- LaNi₂Ga in R3̄m, #166: DFT-HSE06 wavenumber of the lowest-lying optical phonon at the Brillouin zone centre (negative if imaginary) 79.99 1/cm
- TiNiPd₂ in P4/mmm, #123: DFT-HSE06 wavenumber of the lowest-lying optical phonon at the Brillouin zone centre (negative if imaginary) 124.1 1/cm
- TiTaSb in I4/mmm, +1.8% shear strain between [001] and [110]: DFT-PBEsol wavenumber of the lowest-lying optical phonon at the Brillouin zone centre (negative if imaginary) 95.44 1/cm
- Al₄BAs₅ in R3m, #160: GFN1-xTB (tight binding) wavenumber of the lowest-lying optical phonon at the Brillouin zone centre (negative if imaginary) 23.71 1/cm
- RbNa₂P in Pmmn, #59: PBEsol+D3(BJ) wavenumber of the lowest-lying optical phonon at the Brillouin zone centre (negative if imaginary) 45.22 1/cm
- MgCdSTe in P3m1, #156: DFT-PBEsol wavenumber of the lowest-lying optical phonon at the Brillouin zone centre (negative if imaginary) 37.79 1/cm
- Pb2Cd3SSe4 in Imm2: DFT-PBEsol wavenumber of the lowest-lying optical phonon at the Brillouin zone centre (negative if imaginary) 28.17 1/cm
- Cd₄Zn₃S₆Se in R3m, #160: DFT-HSE06 wavenumber of the lowest-lying optical phonon at the Brillouin zone centre (negative if imaginary) 25.72 1/cm